DFT results

Formula	Space group	Functional	Result
AuGeP	#198	r²SCAN+rVV10	volume 18.0 Å³ per atom
Sr₂FeSi₂O₇	#113	r²SCAN+U	shear modulus 34 GPa; Young's modulus 92 GPa
Ca₂Y₂O₅	#12	r2SCAN	density 4.10 g/cm³; energy above competing phases 64 meV/atom; cohesive energy 6.47 eV/atom
AuTaWTe₅	#12	r²SCAN+rVV10	energy of formation -0.13 eV per atom